Calculated properties

Rh(Me-amd)(CO)2 adsorbed on Rh(111) precovered with 10.2 Si per nm² (1.57 nm² cell, Me-amd: N,N'-dimethylacetamidinate) was studied in optB88-vdW//rev-vdW-DF2 (remark: the same calculation in rev-vdW-DF2 missed its lab check on clean surfaces; the surface itself rearranges), where its E_ads (negative if bound) equals -3.47 eV. Ru(CH2CHCH2)2(cod) adsorbed on Ru(0001) precovered with 1.9 CH2CHCH2 per nm² (1.59 nm² cell, cod: 1,5-cyclooctadiene) was studied in rev-vdW-DF2 (remark: this method missed its lab check on clean surfaces), where its E_ads (negative if bound) equals -1.28 eV. Ir(EtCp)(CO)2 adsorbed on Ir(111) precovered with 7.4 O per nm² (1.61 nm² cell) was studied in rev-vdW-DF2 (remark: this method missed its lab check on clean surfaces), where its E_ads (negative if bound) equals -2.02 eV. AlH3(N(CH3)3) adsorbed on Mo(110) precovered with 8.0 Cl per nm² (1.12 nm² cell) was studied in r²SCAN+rVV10//rev-vdW-DF2 (remark: the same calculation in rev-vdW-DF2 missed its lab check on clean surfaces; the layer rearranges into a higher form than its reference, and a lower one may exist; it may split as it lands), where its E_ads (negative if bound) equals -1.98 eV.